Calculated properties

H interstitial in an amorphous Al₂O₃ stack sandwiched between TiN(001) electrodes, with 5.2 more O atoms per nm², 2.5 Å from the electrode's outer plane at interface 1, 8.6×10¹³ per cm² by LAK (remark: one site in one model; only its sign was checked against measurements) => shift of the metal/oxide barrier for electrons (positive toward higher effective work function) -0.36 eV
bond-breaking step H₂O* → OH* + H* on bromine-precovered molybdenum (110), 6.2 Br nm⁻², 1.12 nm² cell by harmonic transition-state theory on RPBE//rev-vdW-DF2 (remark: any barrier to entering the layer is left out) => common logarithm of the reaction probability per surface collision from the gas phase at 300 °C, layer blocking not included -6.7